monoclinic intermetallic Ca<sub>2</sub>MgBi<sub>2</sub> (P2<sub>1</sub>/c) was studied in r2SCAN+rVV10, where its ⟨V<sub>Bader</sub>⟩(Ca) equals 16.3 Å3, its ⟨V<sub>Bader</sub>⟩(Mg) equals 7.9 Å3 and its ⟨V<sub>Bader</sub>⟩(Bi) equals 57.8 Å3.

Within HSE06, monoclinic RaTe<sub>2</sub> (radium telluride) (C2/c) is found to have a calculated smallest direct band-gap energy E<sub>g</sub>,dir of 1.11 eV, a calculated band gap in the presence of spin-orbit coupling of 0.89 eV and a calculated minimum vertical band gap in the presence of SOC of 0.96 eV.